- InSe2, sheet: r2SCAN+D3(BJ)-ATM electron affinity χ 4.97 eV
- Ga3N2P (Cmc21), (110) surface, 10.2 Å film: r²SCAN electron affinity χ 3.92 eV
- Ga2Al3As5 (Cm), (010) surface, 8.0 Å film: HSE06 electron affinity χ 3.94 eV
- brannerite (O$_{6}$Ti$_{2}$U), (1 1 0) surface, 6.8 Å thick: r²SCAN electron affinity χ 3.86 eV
- (0 1 0) ordered GeSe$_{0.5}$Te$_{0.5}$ surface (Cm, No. 8), 4.0 Å thick: r²SCAN electron affinity χ 4.03 eV
- (11$\bar{2}$0) Ba$_{2}$SiSnZn$_{2}$ surface (P$\bar{6}$m2, No. 187), 9.0 Å thick: LDA electron affinity χ 2.64 eV
- (1 1 0) C$_{2}$Ge$_{3}$ surface (Imm2, No. 44), 11.4 Å thick: LDA electron affinity χ 4.58 eV
- (0 0 1) Na$_{4}$O$_{5}$U surface (I4/m, No. 87), 9.2 Å thick: r2SCAN+rVV10 electron affinity χ 2.15 eV
- Sn3GeO8 (Immm), (001) surface, 10.0 Å film: HSE06 electron affinity χ 5.76 eV
- (0 1 0) Ga$_{2}$GeMgO$_{6}$ surface (C2/c, No. 15), 10.4 Å thick: r2SCAN+D3(BJ) electron affinity χ 5.32 eV
- (1 0 0) F$_{3}$InMn surface (Ama2, No. 40), 8.1 Å thick: BEEF-vdW (remark: not the ground state) electron affinity χ 3.01 eV
- (11$\bar{2}$0) AuBrCa$_{2}$O$_{2}$ surface (R$\bar{3}$m, No. 166), 7.5 Å thick: MGGAC electron affinity χ 1.60 eV
- rhombohedral chromic chloride (R$\bar{3}$, No. 148), free-standing 2D crystal, 1 monolayer: HSE06 electron affinity χ 4.46 eV
- In7GaSe5S3, sheet: r2SCAN+D3(BJ)-ATM (remark: doubtful) electron affinity χ 4.18 eV
- (1 0 0) tetragonal yttrium oxide chloride surface (P4/nmm, No. 129), 9.7 Å thick: LAK electron affinity χ 1.47 eV
- (11$\bar{2}$0) F$_{6}$SrZn$_{2}$ surface (P$\bar{3}$1m, No. 162), 5.3 Å thick: optB88-vdW electron affinity χ 3.62 eV